Calculations on NH2 adsorbed on β-Si3N4(0001) with 6.0 Si-H and 6.0 NH per nm² (coverage 0.67 per nm², reacted: its N on 1 Si, H came loose from the slab, and in the surface 1 Si-H bond opened) with rev-vdW-DF2//r²SCAN+rVV10 (remark: not checked against measurements; other products may be lower) yield an adsorption energy of the reacted state relative to the gas-phase molecule (negative if exothermic) of -0.94 eV.

With r²SCAN+rVV10, we obtain for MeOH adsorbed on bare amorphous Al2O3 (coverage 0.90 per nm², reacted: split into CH3O (on Al) and H (on O), 1 O-H bond opened) (remark: not checked against measurements; one small patch, and a learned potential made the glass; other products may be lower) an adsorption energy of the reacted state relative to the gas-phase molecule (negative if exothermic) of -2.21 eV.

With rev-vdW-DF2//r²SCAN+rVV10, we obtain for adsorbed NF₃ on Si(110):H with every surface Si site bearing one H (coverage 0.80 per nm², reacted: split into NHF2 (with H from the surface, unbound) and F (on Si), 1 F-N bond opened) (remark: not checked against measurements; other products may be lower) an adsorption energy of the reacted state relative to the gas-phase molecule (negative if exothermic) of -3.14 eV.

With HSE06-D3//r²SCAN+rVV10, we obtain for pyridine adsorbed on Ge(100)-(2×1), with one SH and one H on each dimer, and every SH on the same side of the row (coverage 0.78 per nm², reacted: C5H6N (with H from the surface, unbound)) (remark: not checked against measurements; other products may be lower) an adsorption energy of the reacted state relative to the gas-phase molecule (negative if exothermic) of -0.79 eV.

Calculations on MoF₆ on hydroxyl-covered wurtzite ZnO (101̄0) with μ1-OH, bridging OH and H₂O densities of 3.0, 3.0 and 3.0 nm⁻², respectively (coverage 0.75 per nm², reacted: MoOF6 (with O from the surface, on Zn)) with r²SCAN+rVV10 (remark: not checked against measurements; other products may be lower) yield an adsorption energy of the reacted state relative to the gas-phase molecule (negative if exothermic) of -2.39 eV.

With rev-vdW-DF2//r²SCAN+rVV10, we obtain for SiMe3Cl adsorbed on hydroxylated tetragonal SrTiO3(001), SrO-ended, with 3.3 OH that bridge two Sr and 3.3 lattice OH per nm² (coverage 0.83 per nm², reacted: split into SiC3H9 (on O) and Cl (on Sr), 1 Si-Cl bond opened) (remark: not checked against measurements; the real surface's reconstruction is left out; the surface is metastable, as it has a lower form; other products may be lower) an adsorption energy of the reacted state relative to the gas-phase molecule (negative if exothermic) of -2.12 eV.

With RPBE-D3//r²SCAN+rVV10, we obtain for SiH₂I₂ adsorbed on bare bixbyite-structured In₂O₃(111) (coverage 0.56 per nm², reacted: split into SiH2I (on O) and I (on In), 1 I-Si bond opened) (remark: not checked against measurements; other products may be lower) an adsorption energy of the reacted state relative to the gas-phase molecule (negative if exothermic) of -3.12 eV.

Calculations on SiHCl₃ on the fluorinated (111) surface of bixbyite Y₂O₃ carrying 3.1 bridging F atoms per nm² (coverage 0.52 per nm², reacted: split into SiHCl2 (on O and Y) and Cl (on Y), 1 Si-Cl bond opened) with ωB97M-V//r²SCAN+rVV10 (remark: not checked against measurements; other products may be lower) yield an adsorption energy of the reacted state relative to the gas-phase molecule (negative if exothermic) of -3.29 eV.